Simulation summary

compound; case; functional; remark; C_Q (e²qQ/h) of ¹⁷O [MHz]
amorphous InGaZnO4; "O atom (bonded to 1 In, 1 Ga and 1 Zn; 3.45 Å from the defect) at an O vacancy (charge +2; the missing O was bonded to 1 In and 3 Zn; nearest metals Zn at 2.0 Å, Zn at 2.1 Å, In at 2.3 Å, Zn at 2.6 Å and In at 3.2 Å)"; LAK on r²SCAN geometries; "such values missed their lab check; a learned potential made the glass; the sign means little, as η is near 1"; 2.53